Computed values

PET-OMAD-S (machine-learned potential) gives SnAg4SiS2Te4 [Cm] a bulk elastic modulus of 44 GPa.
GGA-PBEsol gives Co6WTaTi8 [I4/mmm] a bulk elastic modulus of 190 GPa.